crystal & system & functional & remark & result \\
\hline
non-crystalline In₂O₃ & reaction In-O + HBr → In-Br + H-O of one molecule with one In-O bond, at one 2.07 Å bond picked for a low transition state and for a low product, with the attacked In bonded to 5 O, and the leaving O to 3 In at angles of 93° and 115° to the bond & rev-vdW-DF2 on r2SCAN+rVV10 geometries & the same calculation in r2SCAN+rVV10 missed its lab check on reaction energies; a learned potential made the glass; other bonds change too; the search is unsure in glasses with a metal; the molecule splits at another bond first; the attacked bond doesn't fully break & overall reaction energy from the free gas molecule and guest-free glass to the product (negative if downhill) 0.12 eV \\
β-Ga₂O₃ & germanium substitutional on gallium adjacent to an oxygen interstitial, charge 0, spin 1/2, on the Ga site with 4 O at a mean 1.84 Å, about C1 symmetry, nucleus: O with 1 Ge at 1.88 Å, 1 Ga at 1.99 Å and 1 O at 2.00 Å, part of the defect and with the most spin & r2SCAN on HSE06 geometries & this charge is never the stable one; in a test radical the isotropic part was over 25% off the all-electron value & isotropic hyperfine parameter a for ¹⁷O -138 MHz; ¹⁷O dipolar hyperfine coupling T (A∥ = a_iso + 2T) -95.1 MHz \\